Q: What does r2SCAN meta-GGA give for orthorhombic NiSeS (space group Pmn2_1)?
A: The maximum local magnetic moment is 1.23 μ_B, the saturation magnetization is 0.00 T and the energy by which FM order is favored over the best competing order is -140.7 meV per magnetic atom.